Calculated properties

At the r2SCAN+SOC level, CaYCuSe3 [Cmcm] shows a valence-band spin-orbit splitting ΔSO of 0.20 eV, a valence-band spin-splitting energy of 0.00 meV, a VB spin-splitting coefficient α of 0.00 eV Å, a conduction band spin-splitting energy of 0.00 meV and a conduction-band spin-splitting coefficient α of 0.00 eV Å. According to r2SCAN, MoAl2 [No. 63] has an average Mo Bader charge of -2.11 e and an average Al Bader charge of 1.05 e.